Computed values

* a layer of atomic H on the stepped Mo(321) surface, 10.8 H atoms/nm²: BEEF-vdW on rescaled rev-vdW-DF2 geometries (remark: the same calculation in rev-vdW-DF2 missed its lab check on pure metals) mean adsorption energy per H atom (H taken from gaseous ½ H2, negative if exothermic) -0.60 eV
* a layer of atomic H on the Pt(111) surface, 14.8 H atoms/nm²: RPBE on rescaled rev-vdW-DF2 geometries (remark: the same calculation in rev-vdW-DF2 missed its lab check on pure metals) mean adsorption energy per H atom (H taken from gaseous ½ H2, negative if exothermic) -0.27 eV
* a layer of atomic H on the Si-terminated tetragonal MoSi2(112) surface, 9.7 H atoms/nm²: r²SCAN+rVV10 on rescaled rev-vdW-DF2 geometries (remark: the same calculation in rev-vdW-DF2 missed its lab check on pure metals) mean adsorption energy per H atom (H taken from gaseous ½ H2, negative if exothermic) -0.43 eV
* layer of atomic H on the Al/Ir-terminated IrAl(110) surface, 9.8 H atoms/nm²: BEEF-vdW on rescaled rev-vdW-DF2 geometries (remark: the same calculation in rev-vdW-DF2 missed its lab check on pure metals) mean adsorption energy per H atom (H taken from gaseous ½ H2, negative if exothermic) -0.41 eV
* layer of atomic H on the Rh(111) surface, 14.2 H atoms/nm²: r²SCAN+rVV10 on rescaled rev-vdW-DF2 geometries (remark: the same calculation in rev-vdW-DF2 missed its lab check on pure metals; the slab may have a lower magnetic state) mean adsorption energy per H atom (H taken from gaseous ½ H2, negative if exothermic) -0.58 eV
* layer of atomic H on the Si-terminated NiSi2(111) surface, 9.8 H atoms/nm²: r²SCAN+rVV10 on rescaled rev-vdW-DF2 geometries (remark: the same calculation in rev-vdW-DF2 missed its lab check on pure metals) mean adsorption energy per H atom (H taken from gaseous ½ H2, negative if exothermic) -0.29 eV
* layer of atomic H on the Si-terminated tetragonal WSi2(112) surface, 9.7 H atoms/nm²: r²SCAN+rVV10 on rescaled rev-vdW-DF2 geometries (remark: the same calculation in rev-vdW-DF2 missed its lab check on pure metals) mean adsorption energy per H atom (H taken from gaseous ½ H2, negative if exothermic) -0.51 eV
* layer of atomic H on the Al-terminated Al3Ta(110) surface, 10.0 H atoms/nm²: BEEF-vdW on rescaled rev-vdW-DF2 geometries (remark: the same calculation in rev-vdW-DF2 missed its lab check on pure metals) mean adsorption energy per H atom (H taken from gaseous ½ H2, negative if exothermic) -0.02 eV